* rhombohedral LiHg [R3̄m, #166]: DFT-PBEsol density 8.956 g/cm^3, unit-cell parameter a 3.175 Å, Hg-site bond length averaged over the 12 nearest neighbours 3.021 Å
* trigonal TaWSi₂C₄ [P3m1, #156], -0.8% biaxial strain in the (0001) plane: DFT-PBE computed bandgap energy 0.00 eV
* HfMoWTiO8 [Pmmm]: DFT-PBE volume 11.7 A^3/atom
* InAlB2P4 [R3m]: DFT-PBE volume 17.3 A^3/atom